Q: What does r²SCAN+rVV10 give for PdNbS2 (Pmna)?
A: The theoretical band gap E<sub>g</sub> is 0.00 eV.